First-principles data

[r²SCAN] amorphous In-Ga mixed oxide with a molar In-to-Ga ratio of 1:5, O atom (bonded to 1 In and 2 Ga; 3.73 Å from the defect) at an O vacancy holding two H (charge +2; as one H on metal and a hydroxyl; the missing O was bonded to 3 Ga; nearest metals Ga at 1.8 Å, Ga at 2.1 Å, Ga at 2.1 Å, Ga at 3.1 Å and Ga at 3.6 Å) (remark: such values missed their lab check; a learned potential made the glass): ¹⁷O C_Q = 5.98 MHz, quadrupolar asymmetry parameter ηQ = 0.33
[ωB97M-V//ωB97X-D3(BJ)] the gas-phase dissociative electron attachment e⁻ + InMe2(iPr-amd) → InMe(iPr-amd) + CH3⁻, iPr-amd: N,N'-diisopropylacetamidinato (remark: not checked against measurements): thermochemical threshold Eth(0 K) = 2.79 eV
[r²SCAN] Zn on Zr's site in amorphous ZrB2, mean over sites (remark: not checked against measurements; a learned potential made the glass; some hops differ from the host atom's; only 1 site gave a value; sites were chosen for an easy hop of the host's atom): vacancy-hop activation energy relative to Zr self-diffusion (migration barrier difference minus binding energy) = -0.30 eV
[DD-PBE0 on HSE06 geometries] wurtzite AlN (P63mc), Mg on Al's site next to Y on Al's site, charge 0, spin 1/2, about Cs symmetry, nucleus: Y with 5 N at 2.14 to 2.81 Å, part of the defect, 2.17 Å from the atom with the most spin (remark: the isotropic part lacks core polarization): isotropic hyperfine constant a of yttrium-89 = -23.0 MHz, axial component b of the ⁸⁹Y hyperfine tensor (where A∥ = a + 2b) = -13.2 MHz
[r2SCAN+rVV10//rev-vdW-DF2] the reaction OCFO* → CO2* + F* on Ir(100) (remark: not checked against measurements): reaction energy for separately adsorbed reactants and products = 0.01 eV
[LDA] rutile TiO2 with 2 Y for Ti and 1 O vacancy in 8 formula units, lowest arrangement found, (101) film clamped to the lattice of MoO2, space group P1 (remark: not checked against measurements; the film keeps a shear from its dopants' order): imposed in-plane lattice strain via the basal cell edge (+ = tensile) = 2.52 %, in-plane misfit strain from the c lattice constant (tensile positive) = -11.03 %
[r²SCAN] Pt (Fm-3m), in tension along [111], other stresses relaxed (remark: a lower, probably false magnetic state was set aside; past the first instability in r2SCAN): dilatation at 20% applied strain in tension = 10.2 %, dilatation at 22.5% applied strain in tension = 11.9 %, dilatation at 25% applied strain in tension = 13.7 %, dilatation at 27.5% applied strain in tension = 15.5 %, dilatation at 30% applied strain in tension = 17.3 %
[r²SCAN] substitutional Cl on the O site in amorphous Ga-Zn-O (Ga:Zn = 2:1), site-averaged (remark: a learned potential made the glass; not checked against measurements; a lower hop is often missed; one hop doesn't show how mobile it is): minimum Ea for a single Cl hop (q = +1) = 1.68 eV